* Cu3TaTe4 (#215): r²SCAN binding energy E_b of the Frohlich hole polaron 1 meV, large-polaron binding energy for electrons 2 meV